[diffusion Monte Carlo on cohesion (with LDA's fixed nodes)] Ca1 I4 Li2 [Cmmm, no. 65]: DMC cohesive energy = 3.10 eV/atom